LAK run on tetragonal Ge1 Nb1 Si3 W1 (space group P4mm, #99), neutral Si antisite on the Nb site, 24-atom cell, μi = μi(pure element) (remark: doubtful: it includes the strain energy of another functional's geometry) finished: energy of formation = 4.98 eV
HSE06 run on orthorhombic Ir7 Nb5 (space group Pmm2, #25), neutral vacancy on the Nb sublattice (site 3 of 3), 24-atom host supercell, Ir-rich regime (remark: doubtful: it includes the strain energy of another functional's geometry) finished: energy of formation = 2.24 eV
SevenNet-0+D3(BJ) (machine-learned potential) run on monoclinic Al1 Ge1 La1 O5 (space group C2/c, #15), neutral vacancy on the O sublattice (next to 2 Al), 32-atom cell, μi = μi(pure element) finished: energy of formation = 6.32 eV
PBEsol run on cubic Al1 O6 Sr2 Ti1 (space group Fm-3m, #225), neutral vacancy on the O sublattice, 40-atom cell, μi = μi(pure element) finished: energy of formation = 0.31 eV
r²SCAN+SOC run on tetragonal Ga1 Pt6 Y1 (space group P4/mmm, #123), neutral Ga antisite on the Y site, 32-atom cell, μi = μi(pure element) (remark: doubtful: it includes the strain energy of another functional's geometry) finished: energy of formation = 2.68 eV
HSE06 run on tetragonal Al3 Hf1 Zr12 (space group P4/mmm, #123), neutral vacancy on the Al sublattice (site 2 of 2), 32-atom cell, μi = μi(pure element) (remark: doubtful: it includes the strain energy of another functional's geometry) finished: energy of formation = 3.83 eV
HSE06 run on monoclinic O5 Sr1 Ti2 (space group C2, #5), neutral vacancy on the Ti sublattice (site 1 of 3), 48-atom cell, μi = μi(pure element) finished: energy of formation = 12.45 eV
SevenNet-0 (machine-learned potential) run on orthorhombic As1 Ga4 P1 Sb2 (space group Amm2, #38), neutral interstitial Ga, 32-atom cell, μi = μi(pure element) finished: energy of formation = 1.31 eV
PBEsol run on cubic ordered Ba0.5Sr0.5Mg2 (space group F-43m, #216), neutral interstitial Sr, 24-atom cell, μi = μi(pure element) finished: energy of formation = 2.28 eV
r²SCAN+SOC run on trigonal Cd7 Hg1 Se7 Te1 (space group P3m1, #156), neutral H in an interstitial position, 48-atom cell, μi = μi(pure element) (remark: doubtful: it includes the strain energy of another functional's geometry) finished: energy of formation = 1.87 eV
r²SCAN run on orthorhombic Cs1 I3 Pb1 (space group Cmcm, #63), neutral I antisite on the Pb site, 30-atom cell, μi = μi(pure element) (remark: doubtful: the cell, or its vacuum, may be too small for this result) finished: energy of formation = 3.27 eV
LAK run on tetragonal Ge2 O8 Ta1 Y1 (space group I-4, #82), neutral vacancy on the Ge sublattice (site 2 of 2), 24-atom cell, μi = μi(pure element) (remark: doubtful: it includes the strain energy of another functional's geometry) finished: energy of formation = 10.80 eV
PET-MAD-S 1.6 (machine-learned potential) run on Hf3Ta4C7 (space group P1), neutral C vacancy (site 5 of 7), 42-atom cell, from the pure elements finished: energy of formation = 1.70 eV
HSE06 run on monoclinic ordered Si0.5Ge2.5N4 (space group Pm, #6), neutral Si antisite on the Ge site (site 5 of 5), 28-atom cell, μi = μi(pure element) (remark: doubtful: it includes the strain energy of another functional's geometry) finished: energy of formation = -2.44 eV
HSE06 run on cubic Al1 Cu7 (space group Fm-3m, #225), neutral vacancy on the Al sublattice, 32-atom host supercell, Al-rich regime (remark: doubtful: it includes the strain energy of another functional's geometry) finished: energy of formation = 1.99 eV
r²SCAN run on PdAu4In (space group C2/m), neutral Pd vacancy, 36-atom cell, from the pure elements finished: energy of formation = 0.82 eV
LDA run on B1 InAs, neutral Au in an interstitial position, 32-atom host supercell, As-rich regime (remark: doubtful: it includes the strain energy of another functional's geometry) finished: energy of formation = -0.20 eV
LDA run on Mo3 Nb2 S7 Se3, neutral vacancy on the S sublattice (site 6 of 7) in a sheet, 30-atom cell, μi = μi(pure element) (remark: doubtful: it includes the strain energy of another functional's geometry) finished: energy of formation = 3.54 eV
HSE06 run on Ta3TiV2C6 (space group P3m1), neutral Ti vacancy, 48-atom cell, from the pure elements (remark: doubtful: it includes the strain energy of another functional's geometry) finished: energy of formation = 6.72 eV
PBEsol run on Zr3Cr8Al (space group P3m1), neutral Zr vacancy (next to 12 Cr and 4 Zr), 36-atom cell, from the pure elements finished: energy of formation = 4.79 eV
PBEsol run on hexagonal Fe6 Ge2 P1 (space group P-62m, #189), neutral vacancy on the Ge sublattice, 27-atom cell, μi = μi(pure element) finished: energy of formation = 2.10 eV
r²SCAN run on triclinic Ba1 Pt1 S6 (space group P-1, #2), neutral vacancy on the S sublattice (next to 1 Pt and 1 S), 24-atom cell, μi = μi(pure element) finished: energy of formation = 1.67 eV
MACE-MPA-0+D3(BJ) (machine-learned potential) run on orthorhombic S1 Se1 Te6 Zn8 (space group Pmm2, #25), neutral Te antisite on the Zn site (next to 1 S and 3 Te), 32-atom cell, μi = μi(pure element) finished: energy of formation = 2.49 eV
r²SCAN run on SnGe11 (space group Pmm2), neutral Sn-on-Ge antisite (site 5 of 7), 24-atom cell, Ge-rich finished: energy of formation = -0.05 eV
PET-OMat-S (machine-learned potential) run on cubic C1 Ni6 Zn2 (space group Fm-3m, #225), neutral vacancy on the Zn sublattice, 36-atom cell, μi = μi(pure element) finished: energy of formation = 2.16 eV
SCAN+rVV10 run on TiN3Cl3 (space group P-1), neutral Ti vacancy, 28-atom cell, from the pure elements (remark: doubtful: it includes the strain energy of another functional's geometry) finished: energy of formation = 10.38 eV
HSE06 run on hexagonal Mg2 Ru1 Sn1 (space group P6_3/mmc, #194), neutral Sn antisite on the Mg site, 32-atom cell, μi = μi(pure element) (remark: doubtful: it includes the strain energy of another functional's geometry) finished: energy of formation = -0.36 eV
LDA run on Ti8C3N2 (space group C2/m), neutral Ti vacancy (next to 2 C and 1 N), 26-atom cell, from the pure elements (remark: doubtful: it includes the strain energy of another functional's geometry) finished: energy of formation = 4.46 eV
SevenNet-l3i5 (machine-learned potential) run on monoclinic Al3 In4 P5 Sb2 (space group Cm, #8), neutral vacancy on the In sublattice (site 3 of 4), 42-atom cell, μi = μi(pure element) finished: energy of formation = 1.48 eV
r²SCAN run on monoclinic Be1 Mg1 Se2 (space group Cm, #8), neutral vacancy on the Se sublattice (next to 1 Be), 48-atom cell, μi = μi(pure element) finished: energy of formation = 4.17 eV
r²SCAN run on LiLa2FeO6 (space group R-3), neutral La vacancy, 40-atom cell, from the pure elements (remark: not the ground state) finished: energy of formation = 13.78 eV
PBEsol+D3(BJ) run on monoclinic ordered In0.8Ga0.2As (space group Cm, #8), neutral vacancy on the In sublattice (site 4 of 4), 30-atom cell, μi = μi(pure element) (remark: doubtful: it includes the strain energy of another functional's geometry) finished: energy of formation = 3.47 eV